Simulation summary

Task: estimate the r²SCAN result for Mo3S4 (space group R-3) (no spin).
Answer: shear modulus 30 GPa and Young's modulus 78 GPa

Q: What does r²SCAN+U+rVV10 give for NaMnCl3 (space group R-3) (remark: the magnetic order is undecided)?
A: The largest atomic moment is 4.49 μB, the magnetisation is 0.00 T and the lead of parallel spins over the best other order is 0.0 meV per magnetic atom.

Q: What does r²SCAN+rVV10 give for NBT (space group R-3, no. 148)?
A: The volume is 13.2 Å³ per atom.

Task: estimate the r²SCAN+rVV10 result for NpSe₃ (space group P2₁/m, no. 11) (remark: the magnetic order is undecided).
Answer: largest atomic moment 3.07 μB, magnetisation 0.00 T, size of the spin polarisation at Fermi level 0.0 % and lead of parallel spins over the best other order -1 meV per magnetic atom